Simulation summary

(112̄6) GaAlAsP surface (R3m)
functional: r²SCAN+rVV10
specific surface energy: 1.2 J m-2

Hf₂Be₁₇ (R3̄m)
functional: r2SCAN
shear modulus μ: 157 GPa
Young's modulus: 338 GPa

PrTi6As7O24 (P1), (010) surface
functional: r2SCAN
specific surface energy: 0.7 J m-2

CsDyS₂ (R3̄m)
functional: optB86b-vdW
average volume per atom: 28 Å³ per atom